According to HSE06 on r2SCAN geometries, a Zn atom (bonded to 4 O; 3.56 Å from the defect) at an O vacancy holding two H (charge 0; as two H on metals; the missing O was bonded to 1 In and 2 Ga; nearest metals Ga at 2.0 Å, Ga at 2.0 Å, In at 2.4 Å, Zn at 2.9 Å and Zn at 3.0 Å) in amorphous-phase InGaZnO4 (remark: such values missed their lab check; a learned potential made the glass) has a quadrupole coupling C_Q of ⁶⁷Zn of 21.3 MHz.

According to r2SCAN meta-GGA, a Zn atom (bonded to 4 O; 3.98 Å from the defect) at interstitial H (charge -1; as H on metal; nearest metals Zn at 1.7 Å, Zn at 1.9 Å, Ga at 2.4 Å, Ga at 3.2 Å and Zn at 3.3 Å) in amorphous GaZnO_x (Ga/Zn = 1/1) (remark: such values missed their lab check; a learned potential made the glass; usually not the lowest form at this charge) has a quadrupole coupling C_Q of ⁶⁷Zn of 5.3 MHz and a field-gradient asymmetry η of 0.65.

According to HSE06 on r2SCAN geometries, a Zn atom (bonded to 2 O and 1 H; to 4 O without the defect; 1.64 Å from the defect) at interstitial H (charge -1; as H on metal; nearest metals Zn at 1.6 Å, Zn at 1.6 Å, Zn at 2.6 Å, Zn at 2.8 Å and Zn at 3.5 Å) in amorphous Ga-Zn oxide (Ga:Zn = 1:2) (remark: such values missed their lab check; a learned potential made the glass; usually not the lowest form at this charge; includes a lasting rearrangement of the glass) has a quadrupole coupling C_Q of ⁶⁷Zn of 57.8 MHz.

At the HSE06 on r2SCAN geometries level, a Zn atom (bonded to 4 O at 1.91 to 2.05 Å) (the higher in coupling of 2 such) in amorphous GaZnO_x (Ga/Zn = 1/5) (melt-quench model no. 2, without defects) (remark: such values missed their lab check; a learned potential made the glass) shows a quadrupole coupling C_Q of ⁶⁷Zn of 17.5 MHz.

According to r2SCAN with semicore states, a Zn atom (bonded to 3 O at 1.84 to 1.95 Å) in amorphous In-Ga-Zn oxide (In:Ga:Zn = 5:1:3) (defect-free, quenched sample 1) (remark: such values missed their lab check; a learned potential made the glass) has a quadrupole coupling C_Q of ⁶⁷Zn of 56.2 MHz.

According to HSE06 on r2SCAN geometries, a Zn atom (bonded to 4 O; 3.30 Å from the defect) at interstitial H (charge -1; as H on metal; nearest metals In at 1.9 Å, In at 2.0 Å, Zn at 3.1 Å, Zn at 3.3 Å and Zn at 3.5 Å) in amorphous 2:1:2 indium-gallium-zinc oxide (remark: such values missed their lab check; a learned potential made the glass; usually not the lowest form at this charge; includes a lasting rearrangement of the glass) has a quadrupole coupling C_Q of ⁶⁷Zn of 24.6 MHz.

According to HSE06 on r2SCAN geometries, a Zn atom (with a share of the trapped electrons; neighbours O at 1.95 and 2.00 Å; nearest metal Zn at 2.42 Å; 1.94 Å from the defect) at an O vacancy holding one H (charge -1; as H on metal; the missing O was bonded to 4 Zn; nearest metals Zn at 1.8 Å, Zn at 1.9 Å, Zn at 2.2 Å, Zn at 2.8 Å and Zn at 3.4 Å) in amorphous InZnO_x (In/Zn = 1/5) (remark: such values missed their lab check; a learned potential made the glass; it may ionize in a larger cell; metals trap two of the electrons, and in HSE06 such forms are almost never as stable as charge +1) has a quadrupole coupling C_Q of ⁶⁷Zn of 40.4 MHz and a field-gradient asymmetry η of 0.40.

At the r2SCAN meta-GGA level, a Zn atom (neighbours O at 1.87, 1.96, 2.05 and 2.08 Å; nearest metal Ga at 2.79 Å; 2.65 Å from the defect) at interstitial H (charge +1; as a hydroxyl; nearest metals Ga at 2.5 Å, Zn at 2.6 Å, Zn at 2.6 Å, Zn at 2.7 Å and Zn at 2.7 Å) in amorphous 1:3:2 indium-gallium-zinc oxide (remark: such values missed their lab check; a learned potential made the glass) shows a quadrupole coupling C_Q of ⁶⁷Zn of -28.8 MHz and a field-gradient asymmetry η of 0.22.

At the LAK on r2SCAN geometries level, a Zn atom (neighbours O at 1.89, 1.90 and 1.95 Å; nearest metal Zn at 3.11 Å; 2.48 Å from the defect) at an O vacancy (charge +2; the missing O was bonded to 1 In and 3 Zn; nearest metals In at 1.6 Å, Zn at 2.5 Å, Zn at 2.5 Å, Zn at 2.7 Å and Ga at 3.0 Å) in amorphous 1:1:4 indium-gallium-zinc oxide (remark: such values missed their lab check; a learned potential made the glass) shows a quadrupole coupling C_Q of ⁶⁷Zn of 50.7 MHz and a field-gradient asymmetry η of 0.15.

At the LAK on r2SCAN geometries level, a Zn atom (bonded to 3 O; to 4 O without the defect; 2.14 Å from the defect) at an O vacancy (charge 0; the missing O was bonded to 2 In and 2 Zn; nearest metals In at 2.1 Å, Zn at 2.1 Å, Zn at 2.6 Å, In at 3.2 Å and In at 3.5 Å) in amorphous 4:2:3 indium-gallium-zinc oxide (remark: such values missed their lab check; a learned potential made the glass; it may ionize in a larger cell; includes a lasting rearrangement of the glass) shows a quadrupole coupling C_Q of ⁶⁷Zn of 53.9 MHz.

According to LAK on r2SCAN geometries, a Zn atom (bonded to 4 O; 3.52 Å from the defect) at an O vacancy holding one H (charge -1; as H on metal; the missing O was bonded to 1 In and 3 Zn; nearest metals Zn at 1.5 Å, Zn at 1.8 Å, In at 2.0 Å, Zn at 2.5 Å and Zn at 3.1 Å) in amorphous In-Zn oxide (In:Zn = 1:3) (remark: such values missed their lab check; a learned potential made the glass; it may ionize in a larger cell; metals trap two of the electrons, and in HSE06 such forms are almost never as stable as charge +1) has a quadrupole coupling C_Q of ⁶⁷Zn of 47.4 MHz.

According to r2SCAN meta-GGA, a Zn atom (bonded to 4 O; 3.95 Å from the defect) at an O vacancy holding one H (charge +1; as H on metal; the missing O was bonded to 3 In and 1 Zn; nearest metals Zn at 2.2 Å, In at 2.2 Å, In at 2.3 Å, In at 2.3 Å and Zn at 3.4 Å) in amorphous In-Zn oxide (In:Zn = 2:1) (remark: such values missed their lab check; a learned potential made the glass) has a quadrupole coupling C_Q of ⁶⁷Zn of -13.2 MHz and a field-gradient asymmetry η of 0.46.

According to LAK on r2SCAN geometries, a Zn atom (bonded to 5 O; 2.57 Å from the defect) at interstitial H (charge +1; as a hydroxyl; nearest metals Zn at 2.3 Å, Zn at 2.6 Å, Zn at 2.6 Å, In at 2.7 Å and In at 2.8 Å) in amorphous 1:1:2 indium-gallium-zinc oxide (remark: such values missed their lab check; a learned potential made the glass) has a quadrupole coupling C_Q of ⁶⁷Zn of -11.9 MHz.

According to LAK on r2SCAN geometries, a Zn atom (bonded to 4 O; 3.53 Å from the defect) at interstitial H (charge +1; as a hydroxyl; nearest metals Zn at 2.4 Å, In at 2.6 Å, Zn at 2.6 Å, Ga at 2.7 Å and In at 2.8 Å) in amorphous In-Ga-Zn oxide (In:Ga:Zn = 2:1:1) (remark: such values missed their lab check; a learned potential made the glass; includes a lasting rearrangement of the glass) has a quadrupole coupling C_Q of ⁶⁷Zn of -14.0 MHz.